G0W0@ωB97X-D3(BJ)//ωB97X-D3(BJ) run on gaseous SiFBr2I, name: dibromofluoroiodosilane (remark: not checked against measurements) finished: electron binding energy of occupied level 10, numbered downward from the highest with degenerate levels taken together = 22.0 eV, electron binding energy of occupied level 11, numbered downward from the highest with degenerate levels taken together = 24.7 eV, electron binding energy of occupied level 12, numbered downward from the highest with degenerate levels taken together = 25.4 eV, electron binding energy of occupied level 13, numbered downward from the highest with degenerate levels taken together = 37.9 eV